{"compound": "NiSi", "space_group": "Pnma", "system": "off-center O on Si's site", "method": "DFT (PBEsol)", "remark": "not checked against measurements", "formation energy above that of the most favorable O site, at the Si-rich extreme where the formation energy of a native defect falls to zero [eV]": 3.83, "defect formation energy relative to the lowest-energy O site, with chemical potentials halfway between their extremes [eV]": 1.76}
{"compound": "Al6Re", "space_group": "Cmcm, #63", "system": "(V_{Al} + O_{i}) complex, vacancy on the 8g Al site, in a hole beside the vacant site", "method": "RPBE", "remark": "not checked against measurements", "formation energy above that of the most favorable O site, at the Al-rich extreme where the formation energy of a native defect falls to zero [eV]": 2.24, "formation energy above that of the most favorable O site, at the Re-rich extreme where the formation energy of a native defect falls to zero [eV]": 1.82, "defect formation energy relative to the lowest-energy O site, with chemical potentials halfway between their extremes [eV]": 2.03}
{"compound": "Al3Ta", "space_group": "I4/mmm, #139", "system": "(V_{Ta} + O_{i}) complex, Strukturbericht D0_22", "method": "DFT (PBEsol)", "remark": "not checked against measurements", "formation energy above that of the most favorable O site, at the Al-rich extreme where the formation energy of a native defect falls to zero [eV]": 0.00, "formation energy above that of the most favorable O site, at the Ta-rich extreme where the formation energy of a native defect falls to zero [eV]": 0.37, "defect formation energy relative to the lowest-energy O site, with chemical potentials halfway between their extremes [eV]": 0.00}
{"compound": "Al3Sc", "space_group": "Pm-3m, #221", "system": "(V_{Sc} + O_{i}) complex", "method": "r2SCAN meta-GGA", "remark": "not checked against measurements", "formation energy above that of the most favorable O site, at the Al-rich extreme where the formation energy of a native defect falls to zero [eV]": 0.00, "formation energy above that of the most favorable O site, at the Sc-rich extreme where the formation energy of a native defect falls to zero [eV]": 2.38, "defect formation energy relative to the lowest-energy O site, with chemical potentials halfway between their extremes [eV]": 1.08}